Simulation summary

crystal & case & theory & remark & decadic logarithm of the rate coefficient in s⁻¹ for reaction out of the adsorbed state at 250 °C \\
\hline
clean (111) surface of copper & reaction RuO4 → RuO4* (between the inhibitors) at a full inhibitor layer of trichloro(propyl)silane (bound by Si(nPr)Cl3 → SiC3H7Cl2* + Cl*; 2.0 per nm²), A = 1.48 nm², P = 10 Pa & transition-state theory on optB88-vdW//r2SCAN+rVV10 & not checked against measurements; from a constrained structure, not a true saddle; the inhibitors move aside, over an unknown barrier; the top may be a constrained point on the way into the layer; with estimated vibrations & 9.0 \\
amorphous Si3N4 with 4.3 NH2 and 4.3 NH per nm² & reaction ZrCl4 → ZrCl3* + Cl*, 1.16 nm² cell, gas at 10 Pa & transition-state theory on HSE06-D3(BJ)//r2SCAN+rVV10 & r2SCAN+rVV10 missed its lab check on sticking probabilities; its edge-sharing tetrahedra may be unusually reactive; one patch of a glass that a learned potential made; the slab has a lower form; with estimated vibrations & -0.3 \\
amorphous SiO2 with 4.1 OH per nm² & reaction PhCOOH → C7H5O2* + H* (by O-H scission, opening one of the surface's Si-O bonds; PhCOOH = benzoic acid), 1.45 nm² cell, gas at 10 Pa & transition-state theory on ωB97M-V//r2SCAN+rVV10 & r2SCAN+rVV10 missed its lab check on sticking probabilities; one patch of a glass that a learned potential made; the slab has a lower form; with estimated vibrations & 1.6 \\
amorphous HfO2 with 6.7 OH per nm² & reaction O-H* + HfCp2Me2 → O-Hf(C5H5)Me2* + CpH (HfCp2Me2 = bis(cyclopentadienyl)dimethylhafnium) at a full inhibitor layer of aniline (bound by aniline + OH* → C6H6N* + H2O; 4.2 per nm²), less one molecule per cell,, 1.19 nm² cell, gas at 10 Pa & transition-state theory on HSE06-D3(BJ)//r2SCAN+rVV10 & not checked against measurements; a surface atom is drawn up, over an unknown barrier; an unconfirmed saddle; one patch of a glass that a learned potential made; with estimated vibrations & -15.7 \\
clean (110) surface of tungsten & reaction HfCp(NMe2)3 → Hf(C5H5)(NMe2)2* + NMe2* (HfCp(NMe2)3 = (cyclopentadienyl)tris(dimethylamido)hafnium) at a full inhibitor layer of pyridine (bound by pyridine → C5H4N* + ½ H2; 4.7 per nm²), A = 1.48 nm², P = 10 Pa & transition-state theory on optB88-vdW//r2SCAN+rVV10 & not checked against measurements; from a constrained structure, not a true saddle; with estimated vibrations & -47.5 \\
clean (0001) surface of ruthenium & reaction [C6H17N2Si]* + Hf(OtBu)4 → OtBu* + [C6H17N2Si]Hf(OtBu)3* (Hf(OtBu)4 = tetrakis(tert-butoxo)hafnium) at a full inhibitor layer of bis(dimethylamino)dimethylsilane (bound by SiMe2(NMe2)2 → SiC6H17N2* + ½ H2; 1.9 per nm²), less one molecule per cell,, A = 1.57 nm², P = 10 Pa & transition-state theory on optB88-vdW//r2SCAN+rVV10 & not checked against measurements; from a constrained structure, not a true saddle; with estimated vibrations & -17.8 \\
a-Al2O3 slab with 7.2 surface OH per nm² & reaction O-H* + Hf(NMe2)4 → O-Hf(NMe2)3* + HNMe2 (Hf(NMe2)4 = tetrakis(dimethylamido)hafnium) at a full inhibitor layer of ethanol (bound by EtOH + OH* → C2H5O* + H2O; 5.4 per nm²), less one molecule per cell,, A = 1.11 nm², P = 10 Pa & transition-state theory on rev-vdW-DF2//r2SCAN+rVV10 & not checked against measurements; from a constrained structure, not a true saddle; one patch of a glass that a learned potential made; the slab has a lower form; with estimated vibrations & -4.5 \\
clean (0001) surface of cobalt & reaction HfCl4 → HfCl3* + Cl* at a full inhibitor layer of acetylacetone (enol) (bound by Hacac → C5H7O2* + ½ H2; 2.7 per nm²), less one molecule per cell,, A = 1.47 nm², P = 10 Pa & transition-state theory on rev-vdW-DF2//r2SCAN+rVV10 & not checked against measurements; from a constrained structure, not a true saddle; with estimated vibrations & 8.4 \\
clean TiN(100) & reaction Ru(tmm)(CO)3 → Ru(tmm)(CO)2* + CO* (Ru(tmm)(CO)3 = tricarbonyl(trimethylenemethane)ruthenium) at a full inhibitor layer of butyltrihydroxysilane (bound by Si(nBu)(OH)3 → SiC4H11O3* + ½ H2; 5.6 per nm²), less one molecule per cell,, A = 1.78 nm², P = 10 Pa & transition-state theory on rev-vdW-DF2//r2SCAN+rVV10 & not checked against measurements; from a constrained structure, not a true saddle; with estimated vibrations & -58.9 \\
Mo(110) with a (2×1) array of threefold-coordinated O adatoms at a coverage of 0.5 ML & reaction Hf(NMe2)4 → Hf(NMe2)3* + NMe2* (Hf(NMe2)4 = tetrakis(dimethylamido)hafnium), A = 1.12 nm², P = 10 Pa & transition-state theory on optB88-vdW//r2SCAN+rVV10 & r2SCAN+rVV10 missed its lab check on sticking probabilities; from a constrained structure, not a true saddle; the adsorbed molecule has a nearly broken bond; with estimated vibrations & -17.9 \\
amorphous WO3, OH coverage 4.1 nm⁻² (native WOx model) & reaction O-H* + Ru(EtCp)(NC4H4) → O-Ru(NC4H4)* + EtCpH (Ru(EtCp)(NC4H4) = (ethylcyclopentadienyl)(pyrrolyl)ruthenium), A = 1.46 nm², P = 10 Pa & transition-state theory on rev-vdW-DF2//r2SCAN+rVV10 & this method missed its lab check on sticking probabilities; a lower path may exist; one patch of a glass that a learned potential made; with estimated vibrations & -1.4 \\
a-TiO2 slab with 4.1 surface OH per nm² & reaction Ru(tmm)(CO)3 → Ru(tmm)(CO)2* + CO (Ru(tmm)(CO)3 = tricarbonyl(trimethylenemethane)ruthenium) at a full inhibitor layer of ethanol (bound by EtOH + OH* → C2H5O* + H2O; 4.1 per nm²), A = 1.46 nm², P = 10 Pa & transition-state theory on HSE06-D3(BJ)//r2SCAN+rVV10 & not checked against measurements; one patch of a glass that a learned potential made; with estimated vibrations & -6.9 \\